First-principles data

Calculations on AsCu2S4Zn in I-42m, tetragonal with r2SCAN yield an interband ε2 (3 eV) of 7.0 and an interband ε2 (5 eV) of 5.0.
With r2SCAN, we obtain for SrPd2PtAs in P4/nmm an interband ε2 (0.5 eV) of 42, an interband ε2 (0.75 eV) of 39, an interband ε2 (1 eV) of 22, an interband ε2 (1.25 eV) of 22, an interband ε2 (1.5 eV) of 21 and an interband ε2 (2 eV) of 16.
Calculations on As2CuTb in P4/nmm, tetragonal with r2SCAN yield an interband ε2 (0.5 eV) of 24, an interband ε2 (0.75 eV) of 19, an interband ε2 (1 eV) of 12, an interband ε2 (1.25 eV) of 11, an interband ε2 (1.5 eV) of 11 and an interband ε2 (2 eV) of 12.
With r2SCAN, we obtain for GaSn2 in C2/m, monoclinic an interband ε2 (0.5 eV) of 104, an interband ε2 (0.75 eV) of 67, an interband ε2 (1 eV) of 53, an interband ε2 (1.25 eV) of 44, an interband ε2 (1.5 eV) of 37 and an interband ε2 (2 eV) of 30.
Calculations on Rh6VZn5 in Cmmm, orthorhombic with r2SCAN yield an interband ε2 (3 eV) of 18 and an interband ε2 (5 eV) of 6.0.
With r2SCAN, we obtain for Cu5Se2Te2 in C2/m, monoclinic an interband ε2 (0.5 eV) of 55, an interband ε2 (0.75 eV) of 33, an interband ε2 (1 eV) of 20, an interband ε2 (1.25 eV) of 10, an interband ε2 (1.5 eV) of 5.0 and an interband ε2 (2 eV) of 2.4.
Calculations on La2Ir3AgGa4 in P-4m2 with r2SCAN yield an interband ε2 (0.5 eV) of 71, an interband ε2 (0.75 eV) of 48, an interband ε2 (1 eV) of 32, an interband ε2 (1.25 eV) of 26, an interband ε2 (1.5 eV) of 23 and an interband ε2 (2 eV) of 18.
With r2SCAN, we obtain for PtCu2AuZn4 in Pmm2 an interband ε2 (3 eV) of 6.1 and an interband ε2 (5 eV) of 6.0.
Calculations on InNi4Tm in F-43m, cubic with r2SCAN yield an interband ε2 (3 eV) of 9.8 and an interband ε2 (5 eV) of 8.0.
With r2SCAN, we obtain for La3AgZn3 in Imm2 an interband ε2 (3 eV) of 6.1 and an interband ε2 (5 eV) of 5.9.
With r2SCAN, we obtain for Ca2Ga6MgNi in P-3m1, trigonal an interband ε2 (0.5 eV) of 58, an interband ε2 (0.75 eV) of 47, an interband ε2 (1 eV) of 39, an interband ε2 (1.25 eV) of 33, an interband ε2 (1.5 eV) of 23 and an interband ε2 (2 eV) of 15.
With r2SCAN, we obtain for LiMg5Sc2 in I4/mmm, tetragonal an interband ε2 (0.5 eV) of 37, an interband ε2 (0.75 eV) of 32, an interband ε2 (1 eV) of 35, an interband ε2 (1.25 eV) of 21, an interband ε2 (1.5 eV) of 17 and an interband ε2 (2 eV) of 16.
Calculations on AuBi3Pd6 in C2/m, monoclinic with r2SCAN yield an interband ε2 (3 eV) of 12 and an interband ε2 (5 eV) of 6.7.
With r2SCAN, we obtain for Ca3PdSr in Pm-3m, cubic an interband ε2 (3 eV) of 2.5 and an interband ε2 (5 eV) of 2.4.
With r2SCAN, we obtain for SbTiZn in P4/nmm, tetragonal an interband ε2 (0.5 eV) of 12, an interband ε2 (0.75 eV) of 14, an interband ε2 (1 eV) of 15, an interband ε2 (1.25 eV) of 15, an interband ε2 (1.5 eV) of 20 and an interband ε2 (2 eV) of 19.
With r2SCAN, we obtain for Ca2NTl in Cmcm, orthorhombic an interband ε2 (3 eV) of 11 and an interband ε2 (5 eV) of 4.2.